Computed values

According to SevenNet-0 (machine-learned potential), YMnCuAs2 (space group I-4m2) (remark: not the ground state) has a lowest optical-branch frequency at the BZ center (negative for an imaginary mode) of 30.26 cm^-1.

At the HSEsol+SOC level, Ti2Au2AlIn (space group P-4m2, #115) shows a lowest optical-branch frequency at the BZ center (negative for an imaginary mode) of 98.26 cm^-1.